Computed values

| formula | space group | system | theory | remark | result |
|---|---|---|---|---|---|
| wurtzite AlN with Ga on 4.17% of the cation sites and Gd on 4.17% of the cation sites | - | stress-free, one quasi-random Al44Ga2Gd2N48 cell, lowest unconstrained path found for polarization reversal in 48 formula units | r²SCAN+rVV10 | not checked against measurements | ferroelectric switching energy barrier 87.2 meV per formula unit |
| clean Cu2O(111) | - | Si atom (in ClH2Si; bonded to 2 H and Cl, and to O of the surface) of reacted SiH2Cl2 (split into ClH2Si (on Cu and O) and Cl (on Cu)), coverage 0.81 per nm² | HSE06 ΔSCF on r²SCAN+rVV10 geometries | not checked against measurements; another termination may be more stable; the surface is metastable, as it has a lower form; includes a rearrangement of the slab; other products may be lower; less sure, as electrons probably drifted into a level that the hole pulls down | Si 2p3/2 core-level shift relative to Si bonded to 2 H and 2 Cl in gas-phase SiH2Cl2 -1.34 eV |
| amorphous In-Ga mixed oxide with a molar In-to-Ga ratio of 3:1 | - | 12 O atoms (those within 4 Å of the defect) at an O vacancy (charge +2; the missing O was bonded to 2 In and 1 Ga; nearest metals In at 2.3 Å, Ga at 2.3 Å, In at 2.4 Å, Ga at 3.2 Å and In at 3.4 Å) | r²SCAN | not checked against measurements; a learned potential made the glass; includes a lasting rearrangement of the glass; without the cell's charged background, about 0.2 eV higher per unit of positive charge | mean O 1s binding energy shift in the initial-state approximation, relative to the same atoms without the defect 0.26 eV |
| surface reaction RuF2* + H* ⟶ RuF* + HF* on the Al/Ru-terminated RuAl(110) slab | - | - | RPBE//rev-vdW-DF2 | the saddle is only one stage's, and another may be higher; DFT didn't follow the whole path | energy barrier measured from the isolated adsorbed reactants 1.42 eV |
| diamond cubic Si | - | pair made of bismuth at a substitutional site and an interstitial nitrogen atom, net spin 0 μB at charge +2 and 1 μB at charge +1 | r²SCAN | one charge would lose its carrier to a band; such barriers missed their lab check, and real ones can be far lower | classical h⁺ capture barrier (CCD curve crossing, q_initial = +1) 0.09 eV; Marcus barrier for hole capture in charge state +1 0.10 eV |
| wurtzite CdS | P63mc | Sr on Cd's site | r²SCAN+rVV10 with HSE06 band edges | a further charge may be stable | single stable charge state of the dopant 0.00 e |
| monolayer of MoS2, then modified (S replaced by 2 O: 5.7 per nm²) | - | recoil ejection of SO2 from the surface, kick along the outward normal to the group SO2 as a whole, which has 2 S-O bonds to the surface and whose S lies 0.71 Å below the highest atom, 1.40 nm² cell at 0 K, one trajectory after a recoil of 1.678 eV, the departing fragment being the kicked atoms with any ligands that hung on them, less any that have broken away | r²SCAN molecular dynamics | may be off, as the trajectory didn't conserve energy well | m_sph of the departing fragment at t = 596.02 fs 0.00 μB |
| individual Pt adatom on Pt(111) with a 25% monolayer coverage of N | - | - | transition-state theory on RPBE with r²SCAN+rVV10's prefactor | not checked against measurements; the added element's arrangement is assumed | site-to-site jump frequency per path along the easiest direction at 25 °C 6.2e+07 s⁻¹; site-to-site jump frequency per path along the easiest direction at 100 °C 5.5e+08 s⁻¹; site-to-site jump frequency per path along the easiest direction at 250 °C 6.6e+09 s⁻¹; site-to-site jump frequency per path along the easiest direction at 400 °C 2.6e+10 s⁻¹ |
| clean InAs(110) | - | surface In atom (bonded to 3 As, and to Cl of the adsorbate; 0.3 Å below the adsorbate-free surface's top heavy atom) beside the adsorbed product of the step MoO2Cl2 → MoO2Cl* + Cl*, coverage 0.64 per nm² | PBEsol ΔSCF on r²SCAN+rVV10 geometries | its lab check passed, but had no case like this; the product may have lower forms | In 3d5/2 binding energy shift relative to the substrate peak 0.16 eV |
| low-cristobalite SiO2(101) with F at 4.9 per nm² and 1.2 per nm² of added HF | - | recoil ejection of H2O from the surface, kick along the outward normal to the group H2O as a whole, which has no covalent bonds to the surface and whose O lies 0.46 Å below the highest atom, 1.63 nm² cell at 0 K, one trajectory after a recoil of 0.2623 eV | r²SCAN molecular dynamics | may be off, as the trajectory didn't conserve energy well | H2O center-of-mass kinetic energy along the surface normal at 31.3 fs 0.24 eV; H2O center-of-mass kinetic energy along the surface normal at 62.8 fs 0.21 eV; H2O center-of-mass kinetic energy along the surface normal at 97.3 fs 0.19 eV; H2O center-of-mass kinetic energy along the surface normal at 133.3 fs 0.18 eV; H2O center-of-mass kinetic energy along the surface normal at 169.3 fs 0.17 eV |
| otherwise H-covered diamond(111) | - | reaction Cl* → Cl(g) (desorption of a radical) at a surface C atom, a neighbouring C bears H, 0.88 nm² cell | RPBE//r²SCAN+rVV10 | not checked against measurements | desorption energy (E_des) 3.15 eV |
| polar orthorhombic (Pca21) ZrO2 with Ce on 12.5% of the cation sites | - | (001) film at 0% biaxial strain, one quasi-random Zr28Ce4O64 cell, uniform polarization reversal through the tetragonal structure | DFT-LDA | the same calculation in r2SCAN+rVV10 missed its lab check; real films switch at far lower fields | forward intrinsic coercive field (maximum-slope estimate from the switching path) 6.3 MV/cm; backward-switching intrinsic E_c, from the steepest gradient of the energy–polarization path 5.6 MV/cm |